DFT results

formula, space group, case, theory, result
MoPa₁₅N₁₆, "Im3̄m, no. 229", -, r²SCAN, crystallographic density D_x 13.30 g cm⁻³; formation energy ΔE_cp relative to the most competing phases 79 meV/atom; cohesive energy (E_coh) 7.19 eV per atom; DOS(E_F) 0.44 per eV per atom
Al₈Cu₄Nd, "I4/mmm, no. 139", (100) surface, r²SCAN, surface energy per unit area 1.09 J m⁻²